Computed values

crystal	symmetry	system	method	remark	result
Co6Pt2Ni	C2/m	-	DFT-PBEsol	-	density of states within about 0.4 eV of the Fermi energy 1.129 states/eV per atom; spin polarisation in the vicinity of the Fermi level -54.47 %; maximum spin magnetic moment on a single atom 1.710 μ_B
V₃Mn₂Fe	#123	Ni incorporated on the Mn sublattice, site fraction 1/8	optPBE-vdW	doubtful	density of states within about 0.4 eV of the Fermi energy 1.103 states/eV per atom; spin polarisation in the vicinity of the Fermi level 12.47 %; total spin moment per cell 1.948 μ_B; maximum spin magnetic moment on a single atom 1.385 μ_B